According to transition-state theory on ωB97M-V//r2SCAN+rVV10, the reaction [CH3O3S]* + Hf(NMe2)4 → NMe2* + [CH3O3S]Hf(NMe2)3* (Hf(NMe2)4 = tetrakis(dimethylamido)hafnium) at a full inhibitor layer of methanesulfonic acid (bound by MeSO3H + OH* → CH3SO3* + H2O; 4.2 per nm²), less one molecule per cell, on amorphous HfO2 surface bearing 6.7 OH groups per nm² (1.19 nm² periodic slab, gas held at 10 Pa) (remark: not checked against measurements; from a constrained structure, not a true saddle; one patch of a glass that a learned potential made; the reference layer relaxed to a lower form; with estimated vibrations) has a log10 of the first-order rate constant for reaction of the adsorbed species, in s⁻¹, at 250 °C of 1.9.